- amorphous Ga-Zn-O with Ga:Zn = 2:1, Zn atom (with a share of the trapped electrons; neighbours O at 2.04, 2.05 and 2.07 Å; nearest metal Ga at 2.42 Å; 5.19 Å from the defect) at interstitial H (charge -1; as a hydroxyl; nearest metals Ga at 2.4 Å, Ga at 2.6 Å, Ga at 2.8 Å, Ga at 2.9 Å and Ga at 3.1 Å): HSE06 ΔSCF on r²SCAN geometries (remark: not checked against measurements; a learned potential made the glass; metals trap two of the electrons; without the cell's charged background, about 0.2 eV higher per unit of positive charge) E<sub>B</sub>(Zn 2p) − ⟨E<sub>B</sub>(Zn 2p, defect-free film)⟩ -0.32 eV
- amorphous In-Zn oxide (In:Zn = 1:3), Zn atom (with a share of the trapped electrons; neighbours O at 1.88, 1.97 and 2.13 Å; nearest metal In at 2.50 Å; 1.91 Å from the defect) at an O vacancy with one H 3.4 Å away (charge -1; as H on metal; the missing O was bonded to 4 Zn; the metals nearest to the vacant site are In at 1.8 Å, Zn at 1.9 Å, Zn at 1.9 Å, Zn at 2.7 Å and Zn at 3.1 Å): LAK ΔSCF on r²SCAN geometries (remark: not checked against measurements; a learned potential made the glass; it may ionize in a larger cell; metals trap two of the electrons, and in HSE06 such forms are almost never as stable as charge +1; without the cell's charged background, about 0.2 eV higher per unit of positive charge) E<sub>B</sub>(Zn 2p) − ⟨E<sub>B</sub>(Zn 2p, defect-free film)⟩ 0.00 eV
- amorphous InGaZnO_x (In/Ga/Zn molar ratio 10/1/1), Zn atom (neighbours O at 1.91, 2.02, 2.06, 2.17 and 2.30 Å; nearest metal In at 3.16 Å), melt-quench model no. 5, without defects: HSE06 ΔSCF on r²SCAN geometries (remark: not checked against measurements; a learned potential made the glass) E<sub>B</sub>(Zn 2p) − ⟨E<sub>B</sub>(Zn 2p, defect-free film)⟩ -0.24 eV
- amorphous InGaZnO_x (In/Ga/Zn molar ratio 4/1/1), metal with a share of the trapped electrons at interstitial H (charge -1; with two electrons trapped on metals): r²SCAN ΔSCF (remark: not checked against measurements; a learned potential made the glass; without the cell's charged background, about 0.2 eV higher per unit of positive charge; most sites may ionize in a larger cell; some sites include a lasting rearrangement of the glass; most sites are probably less stable than at charge +1) average Zn 2p binding energy shift for 4 sites occupied by Zn, with respect to the Zn average in the defect-free film -0.20 eV, lowest Zn 2p chemical shift from the mean zinc binding energy in the defect-free film (4 sites where the atom is zinc) -0.40 eV, Zn 2p core-level binding energy shift relative to the Zn average in the defect-free film (maximum over 4 sites where the atom is Zn) 0.01 eV
- amorphous In-Ga-Zn oxide (In:Ga:Zn = 1:1:4), metal with a share of the trapped electrons at interstitial H (charge -1; with two electrons trapped on metals): r²SCAN ΔSCF (remark: not checked against measurements; a learned potential made the glass; without the cell's charged background, about 0.2 eV higher per unit of positive charge; most sites may ionize in a larger cell; most sites include a lasting rearrangement of the glass; most sites are probably less stable than at charge +1) average Zn 2p binding energy shift for 15 sites occupied by Zn, with respect to the Zn average in the defect-free film -0.03 eV, lowest Zn 2p chemical shift from the mean zinc binding energy in the defect-free film (15 sites where the atom is zinc) -0.61 eV, Zn 2p core-level binding energy shift relative to the Zn average in the defect-free film (maximum over 15 sites where the atom is Zn) 0.36 eV
- amorphous InGaZn<sub>4</sub>O<sub>7</sub> with an amorphous HfO<sub>2</sub> overlayer, Zn atom (bonded to 1 H at 1.84 Å and 4 O at 2.01 to 2.18 Å; bonded to the added H; 0.2 Å into the amorphous InGaZn4O7 from the interface) at an O vacancy with added 2 H (charge +2; 1.4 Å into the amorphous InGaZn4O7 from the interface) in a stack: HSE06 ΔSCF (remark: atoms' shifts narrowly missed their lab check; one small model of the interface; includes a wider rearrangement of the stack; atoms move off their sites) ΔE<sub>B</sub>(Zn 2p) referenced to the average line position inside the a-InGaZn<sub>4</sub>O<sub>7</sub> layer without the defect 0.03 eV
- amorphous Ga-Zn oxide (Ga:Zn = 1:1), Zn atom (with a share of the trapped electrons; neighbours O at 1.92, 2.04 and 2.14 Å; nearest metal Ga at 2.35 Å; 2.36 Å from the defect) at an O vacancy holding one H (charge -1; as H on metal; the missing O was bonded to 2 Ga and 1 Zn; nearest metals Ga at 1.8 Å, Ga at 1.8 Å, Zn at 2.4 Å, Zn at 3.0 Å and Zn at 3.3 Å): r²SCAN ΔSCF (remark: not checked against measurements; a learned potential made the glass; metals trap two of the electrons; without the cell's charged background, about 0.2 eV higher per unit of positive charge) E<sub>B</sub>(Zn 2p) − ⟨E<sub>B</sub>(Zn 2p, defect-free film)⟩ -0.06 eV
- amorphous Ga-Zn oxide (Ga:Zn = 5:1), Zn atom (with a share of the trapped electrons; neighbours O at 2.00, 2.08 and 2.18 Å; nearest metal Ga at 2.51 Å; 2.6 Å from the defect) at interstitial H (charge -1; as a hydroxyl; nearest metals Ga at 2.4 Å, Ga at 2.6 Å, Zn at 2.6 Å, Ga at 2.7 Å and Zn at 2.9 Å): HSE06 ΔSCF on r²SCAN geometries (remark: not checked against measurements; a learned potential made the glass; metals trap two of the electrons; includes a lasting rearrangement of the glass; without the cell's charged background, about 0.2 eV higher per unit of positive charge) E<sub>B</sub>(Zn 2p) − ⟨E<sub>B</sub>(Zn 2p, defect-free film)⟩ 0.74 eV
- amorphous In-Zn-O with In:Zn = 1:1, Zn atom (neighbours O at 1.95, 2.02 and 2.02 Å; H at 1.60 Å; nearest metal Zn at 2.77 Å; 1.6 Å from the defect) at an O vacancy holding one H (charge +1; as H on metal; the missing O was bonded to 1 In and 2 Zn; nearest metals Zn at 1.8 Å, Zn at 1.9 Å, In at 2.4 Å, In at 3.4 Å and Zn at 3.5 Å): LAK ΔSCF on r²SCAN geometries (remark: not checked against measurements; a learned potential made the glass; without the cell's charged background, about 0.2 eV higher per unit of positive charge) E<sub>B</sub>(Zn 2p) − ⟨E<sub>B</sub>(Zn 2p, defect-free film)⟩ 0.40 eV
- zinc-blende ZnSe, nearest-neighbor N<sub>Se</sub>–Cl<sub>Se</sub> pair, charge 0, atom: Zn with 1 N at 1.92 Å and 2 Se at 2.47 Å, 1.9 Å from the defect: r²SCAN ΔSCF (remark: such values missed their lab check, which had only other elements) ΔBE(Zn 2p) vs. defect-free bulk 0.06 eV, Zn 2p initial-state CLS vs. defect-free bulk -0.06 eV, screening contribution to the Zn 2p binding-energy shift with respect to the pristine crystal 0.12 eV
- amorphous InGaZnO_x (In/Ga/Zn molar ratio 2/1/1), nearest metal to an H on metal at an O vacancy holding two H (charge 0): HSE06 ΔSCF on r²SCAN geometries (remark: not checked against measurements; a learned potential made the glass) average Zn 2p binding energy shift for 4 sites occupied by Zn, with respect to the Zn average in the defect-free film 0.37 eV, lowest Zn 2p chemical shift from the mean zinc binding energy in the defect-free film (4 sites where the atom is zinc) 0.17 eV, Zn 2p core-level binding energy shift relative to the Zn average in the defect-free film (maximum over 4 sites where the atom is Zn) 0.55 eV, site-to-site variation (1σ) in the Zn 2p core-level shift across the 4 sites where the atom in question is Zn 0.15 eV
- amorphous In-Zn-O with In:Zn = 1:2, Zn atom (with a share of the trapped electrons; neighbours O at 1.95, 2.01 and 2.05 Å; nearest metal In at 2.56 Å; 4.64 Å from the defect) at interstitial H (charge -1; as a hydroxyl; nearest metals Zn at 2.5 Å, Zn at 2.7 Å, In at 2.8 Å, Zn at 2.8 Å and In at 3.1 Å): HSE06 ΔSCF on r²SCAN geometries (remark: not checked against measurements; a learned potential made the glass; it may ionize in a larger cell; metals trap two of the electrons, and in HSE06 such forms are almost never as stable as charge +1; includes a lasting rearrangement of the glass; without the cell's charged background, about 0.2 eV higher per unit of positive charge) E<sub>B</sub>(Zn 2p) − ⟨E<sub>B</sub>(Zn 2p, defect-free film)⟩ 0.02 eV
- amorphous Ga-Zn-O with Ga:Zn = 1:2, Zn atom (neighbours O at 1.85, 1.88 and 1.92 Å; nearest metal Ga at 3.01 Å), melt-quench model no. 5, without defects: r²SCAN ΔSCF (remark: not checked against measurements; a learned potential made the glass) E<sub>B</sub>(Zn 2p) − ⟨E<sub>B</sub>(Zn 2p, defect-free film)⟩ 0.28 eV
- amorphous In-Ga-Zn oxide (In:Ga:Zn = 5:1:6), Zn atom (with a share of the trapped electrons; neighbours O at 2.00, 2.24 and 2.26 Å; H at 1.67 Å; nearest metal Zn at 2.46 Å; 1.67 Å from the defect) at an O vacancy with one H 2.7 Å away (charge -1; as H on metal; the missing O was bonded to 1 In and 3 Zn; the metals nearest to the vacant site are Zn at 1.6 Å, Zn at 1.8 Å, In at 2.0 Å, Zn at 2.2 Å and Zn at 3.1 Å): HSE06 ΔSCF on r²SCAN geometries (remark: not checked against measurements; a learned potential made the glass; it may ionize in a larger cell; metals trap two of the electrons, and in HSE06 such forms are almost never as stable as charge +1; without the cell's charged background, about 0.2 eV higher per unit of positive charge) E<sub>B</sub>(Zn 2p) − ⟨E<sub>B</sub>(Zn 2p, defect-free film)⟩ -0.46 eV
- amorphous InGaZnO4 of low density (5.24 g/cm³), metal atom (of those within 4 Å) whose 1s level changes most at interstitial H (charge +1): HSE06 ΔSCF on r²SCAN geometries (remark: not checked against measurements; a learned potential made the glass; without the cell's charged background, about 0.2 eV higher per unit of positive charge; some sites include a lasting rearrangement of the glass) average Zn 2p binding energy shift for 16 sites occupied by Zn, with respect to the Zn average in the defect-free film 0.34 eV, lowest Zn 2p chemical shift from the mean zinc binding energy in the defect-free film (16 sites where the atom is zinc) -0.22 eV, Zn 2p core-level binding energy shift relative to the Zn average in the defect-free film (maximum over 16 sites where the atom is Zn) 1.08 eV, average Zn 2p binding energy shift of the 12 Zn atoms coordinated by 4 O, with respect to the Zn average in the defect-free film 0.24 eV
- cubic gallium arsenide, nearest-neighbor V<sub>As</sub>–Zn<sub>Ga</sub> pair, charge 0, atom: Zn with 3 As at 2.38 Å, part of the defect: PBEsol ΔSCF on r²SCAN geometries (remark: such values missed their lab check, which had only other elements; one k-point can split like atoms by about 0.3 eV) ΔE<sub>B</sub>(Zn 2p) relative to Zn_Ga (q = -1) 0.68 eV
- amorphous In-Ga-Zn oxide (In:Ga:Zn = 1:1:2), Zn atom (neighbours O at 1.90, 1.95 and 2.08 Å; H at 1.61 Å; nearest metal In at 3.21 Å; 1.61 Å from the defect) at interstitial H (charge -1; as H on metal; nearest metals Zn at 1.6 Å, Ga at 1.8 Å, Zn at 2.9 Å, Ga at 3.0 Å and Ga at 3.3 Å): r²SCAN ΔSCF (remark: not checked against measurements; a learned potential made the glass; usually not the lowest form at this charge; includes a lasting rearrangement of the glass; without the cell's charged background, about 0.2 eV higher per unit of positive charge) E<sub>B</sub>(Zn 2p) − ⟨E<sub>B</sub>(Zn 2p, defect-free film)⟩ -0.57 eV
- cubic zinc sulfide, nearest-neighbor V<sub>Zn</sub>–V<sub>S</sub> pair, charge 0, atom: Zn with 4 S at 2.27 to 2.38 Å, 3.7 Å from the defect: r²SCAN ΔSCF (remark: such values missed their lab check, which had only other elements) ΔBE(Zn 2p) vs. defect-free bulk -0.39 eV, Zn 2p initial-state CLS vs. defect-free bulk -0.40 eV, screening contribution to the Zn 2p binding-energy shift with respect to the pristine crystal 0.01 eV
- amorphous In-Ga-Zn oxide (In:Ga:Zn = 1:4:1), Zn atom (neighbours O at 1.88, 1.89, 2.06 and 2.49 Å; nearest metal Ga at 2.92 Å; 2.95 Å from the defect) at interstitial H (charge +1; as a hydroxyl; nearest metals Ga at 2.3 Å, Ga at 2.6 Å, In at 2.7 Å, Zn at 3.0 Å and Ga at 3.2 Å): r²SCAN ΔSCF (remark: not checked against measurements; a learned potential made the glass; without the cell's charged background, about 0.2 eV higher per unit of positive charge) E<sub>B</sub>(Zn 2p) − ⟨E<sub>B</sub>(Zn 2p, defect-free film)⟩ 0.96 eV